{"formula": "Nb-Ir-Au compound Nb2Ir2Au", "sg": "P4/mbm", "xc": "r2SCAN meta-GGA", "ε″ (interband, 3 eV)": 21, "ε″ (interband, 5 eV)": 16}
{"formula": "YHfN2 (yttrium hafnium nitride)", "sg": "R-3m", "xc": "r2SCAN meta-GGA", "ε″ (interband, 3 eV)": 0.71, "ε″ (interband, 5 eV)": 4.3}
{"formula": "Ba3Co4Si16", "sg": "I4/mmm", "xc": "r2SCAN meta-GGA", "ε″ (interband, 3 eV)": 17, "ε″ (interband, 5 eV)": 11}
{"formula": "Ru-Rh-Ga compound RuRh6Ga", "sg": "P4/mmm", "xc": "r2SCAN meta-GGA", "ε″ (interband, 0.5 eV)": 122, "ε″ (interband, 0.75 eV)": 98, "ε″ (interband, 1 eV)": 88, "ε″ (interband, 1.25 eV)": 89, "ε″ (interband, 1.5 eV)": 75, "ε″ (interband, 2 eV)": 39}
{"formula": "Hf-Pd-Zn compound HfPdZn2", "sg": "F-43m", "xc": "r2SCAN meta-GGA", "ε″ (interband, 0.5 eV)": 1.4, "ε″ (interband, 0.75 eV)": 33, "ε″ (interband, 1 eV)": 43, "ε″ (interband, 1.25 eV)": 35, "ε″ (interband, 1.5 eV)": 30, "ε″ (interband, 2 eV)": 12}
{"formula": "BaCuSn2S4", "sg": "Cmcm", "xc": "r2SCAN meta-GGA", "ε″ (interband, 3 eV)": 11, "ε″ (interband, 5 eV)": 8.4}
{"formula": "La3YAl8", "sg": "P3m1", "xc": "r2SCAN meta-GGA", "ε″ (interband, 3 eV)": 16, "ε″ (interband, 5 eV)": 7.9}
{"formula": "IrPt5", "sg": "C2/m", "xc": "r2SCAN meta-GGA", "ε″ (interband, 3 eV)": 12, "ε″ (interband, 5 eV)": 4.4}
{"formula": "Hf-Pd-In compound HfPd5In4", "sg": "P4/mmm", "xc": "r2SCAN meta-GGA", "ε″ (interband, 0.5 eV)": 63, "ε″ (interband, 0.75 eV)": 40, "ε″ (interband, 1 eV)": 35, "ε″ (interband, 1.25 eV)": 24, "ε″ (interband, 1.5 eV)": 20, "ε″ (interband, 2 eV)": 10}
{"formula": "Ca-Au-Ga compound Ca2Au3Ga6", "sg": "P-62m", "xc": "r2SCAN meta-GGA", "ε″ (interband, 3 eV)": 13, "ε″ (interband, 5 eV)": 5.2}
{"formula": "Ir-Cu-Ga compound Ir3CuGa4", "sg": "I4/mmm", "xc": "r2SCAN meta-GGA", "ε″ (interband, 0.5 eV)": 32, "ε″ (interband, 0.75 eV)": 38, "ε″ (interband, 1 eV)": 29, "ε″ (interband, 1.25 eV)": 28, "ε″ (interband, 1.5 eV)": 35, "ε″ (interband, 2 eV)": 22}
{"formula": "Na3Zn4F12 (sodium zinc fluoride)", "sg": "Im-3", "xc": "r2SCAN meta-GGA", "ε″ (interband, 3 eV)": 0.02, "ε″ (interband, 5 eV)": 0.00}
{"formula": "Cu-Ag compound Cu3Ag", "sg": "I4/mmm", "xc": "r2SCAN meta-GGA", "ε″ (interband, 0.5 eV)": 6.1, "ε″ (interband, 0.75 eV)": 1.6, "ε″ (interband, 1 eV)": 0.60, "ε″ (interband, 1.25 eV)": 0.26, "ε″ (interband, 1.5 eV)": 0.14, "ε″ (interband, 2 eV)": 5.5}
{"formula": "Ca-Au-Sn compound Ca4AuSn3", "sg": "Pmm2", "xc": "r2SCAN meta-GGA", "ε″ (interband, 0.5 eV)": 24, "ε″ (interband, 0.75 eV)": 14, "ε″ (interband, 1 eV)": 20, "ε″ (interband, 1.25 eV)": 13, "ε″ (interband, 1.5 eV)": 14, "ε″ (interband, 2 eV)": 13}
{"formula": "Y-Pt-Cu-Ga compound Y2Pt3CuGa4", "sg": "P-4m2", "xc": "r2SCAN meta-GGA", "ε″ (interband, 0.5 eV)": 99, "ε″ (interband, 0.75 eV)": 61, "ε″ (interband, 1 eV)": 41, "ε″ (interband, 1.25 eV)": 26, "ε″ (interband, 1.5 eV)": 20, "ε″ (interband, 2 eV)": 10}
{"formula": "Y-Au-Ga compound YAu3Ga3", "sg": "P2_1/m", "xc": "r2SCAN meta-GGA", "ε″ (interband, 3 eV)": 15, "ε″ (interband, 5 eV)": 6.2}